Calculated properties

formula, case, functional, remark, result
Al(CH3)ClF adsorbed on the Al/Rh termination of RhAl(110), -, rev-vdW-DF2, "this method missed its lab check on binding energies; some starts fell apart, so it may be short-lived", "ΔG of adsorption at 200 °C and a pressure of 10 Pa, harmonic adsorbate model -0.54 eV; ΔG of adsorption at 300 °C and a pressure of 10 Pa, harmonic adsorbate model -0.26 eV; ΔG of adsorption at 400 °C and a pressure of 10 Pa, harmonic adsorbate model 0.00 eV"
clean W(110) surface, "reaction C5H7O2* + NH3 → Hacac + NH2* at a full inhibitor layer of acetylacetone (enol) (bound by Hacac → C5H7O2* + ½ H2; 2.7 per nm²), 1.48 nm² cell, gas at 10 Pa", transition-state theory on rev-vdW-DF2//r2SCAN+rVV10, r2SCAN+rVV10 missed its lab check on layers' densities and losses, "Arrhenius activation energy of the reaction from the adsorbed state at 250 °C 0.75 eV; log10 of the forward rate constant from the adsorbed state (s⁻¹) at 250 °C 5.6; log10 kr (reverse reaction, kr in s⁻¹) at 250 °C 10.7; Arrhenius-form activation energy for release of the gaseous product from the surface at 250 °C 1.41 eV; log10 k in s⁻¹ for the product desorption step at 250 °C 6.6; log10 of the reaction probability at 250 °C -13.1"